DFT results

formula & symmetry & method & result \\
\hline
Nb3CaS6 & P6322 & r²SCAN & distance between the nearest niobium and sulfur atoms 2.48 Å; distance between the nearest calcium and sulfur atoms 2.81 Å \\
C14H16MnN2O6 & P21/c & r2SCAN+rVV10 & distance between the nearest hydrogen and oxygen atoms 0.98 Å; distance between the nearest hydrogen and carbon atoms 1.08 Å; distance between the nearest carbon and oxygen atoms 1.26 Å; distance between the nearest nitrogen and carbon atoms 1.34 Å; NN C–C separation 1.39 Å; distance between the nearest manganese and oxygen atoms 2.14 Å \\
Tl2LiSbS4 & I-4 & r2SCAN+rVV10 & distance between the nearest antimony and sulfur atoms 2.35 Å; distance between the nearest lithium and sulfur atoms 2.41 Å; distance between the nearest thallium and sulfur atoms 3.11 Å \\
ZrTiSe4 & C2/m & r2SCAN+rVV10 & distance between the nearest titanium and selenium atoms 2.57 Å; distance between the nearest zirconium and selenium atoms 2.67 Å \\